Computed values

According to r2SCAN+U, Mg14MnO16V [P4/mmm, tetragonal] has a percent a-axis strain at 1% volumetric strain of 0.33 and a percent expansion of the c axis for 1% volume expansion of 0.33.